First-principles data

r2SCAN+rVV10 predicts that a 2-atom Sb cluster on 4H-SiC(0001), with one H on each top Si atom (lowest heaped or upright form) has a shortest Sb-Sb internuclear distance in the cluster of 2.48 Å, a minimum distance to surface H atoms of 3.26 Å, a net Bader charge of the cluster of 0.02 e, a cluster net spin magnetic moment from Hirshfeld analysis of 0.0 Bohr magnetons and an adhesion energy relative to the free cluster frozen in its supported geometry (positive = bound) of 0.19 eV.